Calculated properties

[HSE06 ΔSCF on r2SCAN+rVV10 geometries] hydroxylated m-ZrO₂(001) slab with 7.5 bridge-bonded OH per nm² of surface, surface O atom (bonded to H and 2 Zr, and to Hf of the adsorbate; 0.2 Å above the adsorbate-free surface's top heavy atom) beside the adsorbed product of the step O-Hf(C5H5)(NMe2)2* + H2O → O-Hf(C5H5)(NMe2)(OH)* + HNMe2 (earlier: HfCp(NMe2)3 binds at O-H and loses NMe2 as HNMe2), at a coverage of 0.93/nm² (remark: its lab check passed, but had no case like this; the product may have lower forms): binding energy E_b of the oxygen 1s level with respect to the vacuum level of the surface without adsorbates (calibrated to one measured line) = 537.30 eV, ΔBE(O 1s) vs. the substrate peak = 2.25 eV
[optB86b-vdW on r2SCAN geometries] NbN (space group No. 187), Ir diffusing by the vacancy mechanism, Nb-site substitutional–vacancy pair, vacancy also on the Nb site (remark: not checked against measurements; activation energies built on it missed their lab check): migration energy in the (001) plane = 3.47 eV, upper-bound activation energy for migration in three dimensions = 4.19 eV, highest saddle-point energy for solute jumps, relative to the most stable solute–vacancy pair = 3.29 eV
[harmonic transition-state theory on rev-vdW-DF2] cleavage of the AlH–acac bond of adsorbed AlH(acac) on the Al-terminated (100) surface of NiAl, acac: acetylacetonate (remark: this method missed its lab check on barriers): base-10 logarithm of the forward reaction rate constant in s⁻¹ at 200 °C = 4.8, base-10 logarithm of the forward reaction rate constant in s⁻¹ at 300 °C = 6.3, base-10 logarithm of the forward reaction rate constant in s⁻¹ at 400 °C = 7.4, log₁₀(k_−1/s⁻¹), reverse step, per site with θ = 1 for each reacting adsorbate, T = 300 °C = 4.7
[HSE06 on r2SCAN+rVV10 geometries] CaTiO₃/CaZrO₃ superlattice (perovskite structure, (111) orientation), (m, n) = (3, 1) cation layers, stress σ = 0, space group P21/c (remark: not checked against measurements): theoretical energy band gap = 4.22 eV
[BEEF-vdW on rev-vdW-DF2 geometries] adsorbate-free Al(111) surface, ordered monolayer of the carboxylic acid C7H6O2 (R-COOH → RCOO* + ½ H2, R = phenyl), 4.15 molecules per square nanometre, with 2 in the computational cell (remark: this kind of calculation missed its lab check; such changes were mostly too negative; a thicker slab binds a little more weakly): work function difference (coated minus uncoated) = -1.51 eV
[LC-ωPBE-D3(BJ)/SMD//B3LYP-D4] the aqueous cleavage of the Ge-Si bond of Ge(OH)3-SiH3 (a cluster model of SiGe) by water (helped by NH3), 3 further explicit waters, etchant at 1 mol/L, associative path (remark: this method missed its lab check): ΔG(separated reactants → reactant complex) at 25 °C = 23.2 kJ mol⁻¹, ΔG‡(TS1) vs. separated reactants (Ge–O formation + H transfer, 25 °C) = 42.2 kJ mol⁻¹, ΔG for forming the first intermediate, an adduct, from the separate reactants at 25 °C = 41.2 kJ mol⁻¹, ΔG of TS2 vs. separated reactants (Ge–Si cleavage, 25 °C) = 129.4 kJ mol⁻¹, relative free energy of the bond-cleaved second intermediate bearing a new group on its center (25 °C, sum of isolated reactants set to zero) = 122.7 kJ mol⁻¹, G(TS3, H transfer) − G(isolated reactants) at 25 °C = 124.8 kJ mol⁻¹
[harmonic transition-state theory on optB88-vdW//rev-vdW-DF2] Me-amd elimination, SiCl₃N(C(CH₃)(NCH₃))(CH₃)* → Me-amd* + SiCl₃*, on Ni/Si-terminated NiSi(010) (b < a < c axis convention), Me-amd: N,N'-dimethylacetamidinate (remark: the same calculation in rev-vdW-DF2 missed its lab check on barriers; the saddle is mainly another motion than the bond's breaking): log₁₀(k_−1/s⁻¹), reverse step, per site with θ = 1 for each reacting adsorbate, T = 300 °C = -7.7, base-10 logarithm of the reactive sticking coefficient at 300 °C = -2.8
[G0W0@ωB97X-D3(BJ)//ωB97X-D3(BJ)] gaseous MoO2H(iPr-amd), name: (N,N'-diisopropylacetamidinato)hydridodioxomolybdenum (remark: not checked against measurements): ionisation energy of occupied level 25, counted from the highest, degenerate levels grouped = 22.6 eV, ionisation energy of occupied level 26, counted from the highest, degenerate levels grouped = 24.0 eV, ionisation energy of occupied level 27, counted from the highest, degenerate levels grouped = 24.3 eV, ionisation energy of occupied level 28, counted from the highest, degenerate levels grouped = 25.5 eV, ionisation energy of occupied level 29, counted from the highest, degenerate levels grouped = 27.0 eV, ionisation energy of occupied level 30, counted from the highest, degenerate levels grouped = 27.5 eV